DFT results

Task: estimate the HSE06-D3(BJ)//r2SCAN+rVV10 result for the reaction NH2* + aniline → NHPh* + NH3 (surface group's replacement) on β-Si3N4(10-10) (NH2: 4.5/nm², NH: 4.5/nm²) (1.32 nm² surface cell).
Answer: calculated pre-reaction bandgap of the thin slab with surface states included 4.67 eV, pre-reaction HOMO level of the slab relative to E_vac -5.52 eV, E_LUMO − E_vac of the slab before reaction -0.85 eV, calculated gap between the highest occupied and lowest unoccupied levels of the reacted thin slab (surface states included, any gaseous product removed) 4.46 eV, E_HOMO − E_vac of the slab after the reaction step with any gaseous product removed -5.41 eV and E_LUMO of the reacted slab vs. vacuum (any gas-phase product removed) -0.95 eV

Q: What does HSE06-D3(BJ)//r2SCAN+rVV10 give for the etch step (*Si)2(*SiH)Si(NH2) + HF(g) + HF(g) → (*Si)2(*SiH)SiF + HF(g) + NH3(g) (HF replacing NH2, with a second HF as the proton's relay) on (NH2 + H)/Si(100)-(2×1) (one pair on each dimer, every NH2 on the same side of the row) (1.18 nm² supercell) (remark: its k-points omit Γ, so the gap may be too wide; the saddle covers only a later part of the step)?
A: The calculated band gap of the thin slab at the transition state, including surface states is 1.98 eV.

Task: estimate the HSE06-D3(BJ)//r2SCAN+rVV10 result for the etch step (*O)3Si(CH3) + H(g) → (*O)3Si(CH2•) + H2(g) (H• taking H) on α-cristobalite SiO2(101) surface with 4.9 single silanols/nm² (1.63 nm² supercell).
Answer: calculated pre-reaction bandgap of the thin slab with surface states 7.57 eV, E_HOMO (slab, before reaction, vs. vacuum) -8.83 eV, vacuum-aligned LUMO level of the starting slab -1.27 eV, calculated band gap of the thin slab at the transition state, including surface states 3.22 eV, calculated electronic band gap of the thin slab model at the end of the step, including surface states, with any evolved gas removed 4.03 eV and E_HOMO − E_vac of the slab (after the step, any gaseous product desorbed) -6.95 eV

Task: estimate the HSE06-D3(BJ)//r2SCAN+rVV10 result for the etch step (*Ge)2(*SiH)Ge(OH) + H2O(g) → (*Ge)(*SiH)Ge(OH)2 + *GeH (H2O breaking the Ge-Ge back bond) on H/Si0.5Ge0.5(100)-(2×1) at a coverage of one H on each dimer atom (1.22 nm² supercell) (remark: its k-points omit Γ, so the gap may be too wide; one random arrangement of the alloy).
Answer: calculated pre-reaction bandgap of the thin slab with surface states 2.03 eV, E_HOMO (slab, before reaction, vs. vacuum) -5.42 eV, vacuum-aligned LUMO level of the starting slab -3.39 eV, calculated band gap of the thin slab at the transition state, including surface states 1.93 eV and calculated band gap of the thin slab with adsorbed products, including surface states 2.16 eV